Simulation summary

With r²SCAN ΔSCF on r²SCAN+rVV10 geometries, we obtain for a surface Ir atom (bonded to H and 9 Ir, and to Si of the adsorbate; 0.2 Å above the adsorbate-free surface's top heavy atom; one of 4 alike) beside reacted Si2H6 (split into H2Si2 (on Ir) and 4 × H (on Ir)) on adsorbate-free Ir (111) facet (θ = 0.98 nm⁻²) (remark: its lab check passed, but had no case like this; other products may be lower) an Ir 4f7/2 core-electron binding energy (CEBE) from E_F on a scale anchored to one measured line of 60.76 eV, an Ir 4f7/2 binding energy shift relative to the substrate peak of -0.05 eV, an initial-state contribution to the substrate-referenced iridium 4f7/2 binding-energy shift of -0.33 eV and a final-state contribution to the Ir 4f7/2 core-level shift relative to the substrate peak of 0.28 eV.